[PET-OMAD-S (machine-learned potential)] Ga₄NPAs₂ in Pmm2: ΔE vs. P-4m2 order = -5.753 meV per atom
[r2SCAN meta-GGA] ordered Cs₀.₅K₁.₅S in Ibam: ΔE vs. P-4m2 order = -12.51 meV per atom
[DFT (PBEsol)] Rb₂CaMgSb₂ in Ima2: ΔE vs. P-4m2 order = 6.774 meV per atom
[N12-SX] CuInSe₂ in Ima2, chemically ordered, Ima2 (remark: doubtful: it includes the strain energy of another functional's geometry): ΔE vs. P-4m2 order = 32.88 meV per atom
[mBEEF] AgGaTe₂ in R3m (remark: doubtful: it includes the strain energy of another functional's geometry): ΔE vs. P-4m2 order = 66.46 meV per atom
[RPA@r2SCAN] Ga₃BP₄ in P-4m2, chemically ordered, Pmm2: ΔE vs. P-4m2 order = 0.140 meV per atom
[DFT (PBEsol)] HgCdSeTe in Fmm2: ΔE vs. P-4m2 order = -0.685 meV per atom
[HSE03] Ti2Rh2Co2ZnAl in Imma (remark: doubtful: it includes the strain energy of another functional's geometry): ΔE vs. P-4m2 order = -5.726 meV per atom
[HSE06 hybrid DFT] In₄PAsSb₂ in I-42m (remark: doubtful: it includes the strain energy of another functional's geometry): ΔE vs. P-4m2 order = -7.257 meV per atom
[r2SCAN meta-GGA] In₄BiAs₂Sb in C222, chemically ordered, C222: ΔE vs. P-4m2 order = 0.434 meV per atom